Sr$_{2}$CaPt$_{7}$Al$_{2}$ (C2/m) was studied in HSE06 hybrid DFT, where its density of states within about 0.4 eV of the Fermi energy equals 0.289 states/eV per atom.
CaZnAs (C2/m) was studied in r2SCAN meta-GGA, where its unit cell dimension a equals 10.03 Å, its b-axis length equals 4.215 Å, its lattice constant c equals 6.534 Å, its D$_{calc}$ equals 4.407 g/cm3, its mean NN distance equals 2.678 Å and its conventional-cell β equals 100.3 deg.
Au$_{5}$Cu$_{4}$Ge (P4/mmm) was studied in HSE06 hybrid DFT, where its density of states within about 0.2 eV of the Fermi energy equals 0.228 states/eV per atom.
The (11$\bar{2}$0) surface plane of MgCN$_{2}$ (R$\bar{3}$m) (4.9 Å film) was studied in MGGAC, where its electron affinity χ equals 1.41 eV.
A neutral vacancy on the La sublattice (site 1 of 2) in La$_{3}$YSb$_{4}$ (Cmmm) (32-atom cell, from the pure elements) was studied in DFT-LDA (remark: doubtful: it includes the strain energy of another functional's geometry), where its E$_{form}$ equals 5.55 eV.
Within DFT (PBEsol), a Pd atom occupying a Pt lattice site in RhPt$_{3}$Al$_{4}$ (R3) (1 in 12) is found to have a density of states within about 0.4 eV of the Fermi energy of 0.412 states/eV per atom.
The (100) surface plane of GaAl$_{2}$BN$_{4}$ (I$\bar{4}$) (8.5 Å film) was studied in DFT (PBEsol) (remark: doubtful: a missing or small moment may come from starting with too little spin, or none), where its electron work function equals 5.79 eV.
A neutral vacancy on the S sublattice (site 4 of 6) in a sheet of TiSnS$_{3}$Se (36-atom cell) was studied in DFT-LDA (remark: doubtful), where its ionization potential equals 5.72 eV.
The (010) surface plane of Ba$_{2}$Au$_{2}$Sn (Immm) (12.8 Å film) was studied in BEEF-vdW (remark: doubtful: it includes the strain energy of another functional's geometry), where its E$_{surf}$ equals 0.43 J m⁻².
The (001) surface of Mg2Y (I41/amd) (6.9 Å film) was studied in r2SCAN meta-GGA, where its mean NN distance equals 3.120 Å, its extent of the slab's atomic coordinates along the surface normal equals 4.381 Å and its minimum atomic pair distance r$_{min}$ equals 3.063 Å.
Pt2Ni5 (I4/mmm) was studied in PBEsol+DMFT, where its largest screened d-shell local moment in the paramagnetic phase equals 0.397 μB, its highest instantaneous on-site magnetic moment of the d electrons equals 1.054 μB and its effective mass enhancement equals 2.167.
The (10-10) surface of Y3PTe2 (P-3m1) (14.3 Å film) was studied in AM05, where its electron work function equals 2.82 eV.
Neutral interstitial Ar in ScRu$_{2}$P$_{2}$ (I4/mmm) (25-atom cell) was studied in r2SCAN meta-GGA, where its density of states within about 0.4 eV of the Fermi energy equals 0.345 states/eV per atom.
A Rh atom occupying a Hf lattice site in 1T-HfTe$_{2}$ (P$\bar{3}$m1) (1 in 9) was studied in r2SCAN+D3(BJ), where its density of states within about 0.4 eV of the Fermi energy equals 0.198 states/eV per atom.
Within PET-MAD-S 1.6 (machine-learned potential), a Br atom occupying a S lattice site in alpha-SnS (Pnma) (1 in 16) is found to have a ΔE$_{sub}$ of 0.06 eV.
Within DFT (PBEsol), an As atom occupying an O lattice site (site 5 of 5) in BaTiO$_{3}$ (C222$_{1}$) (1 in 18) (remark: doubtful: the cell isn't fully relaxed) is found to have a ΔE$_{sub}$ of 7.16 eV.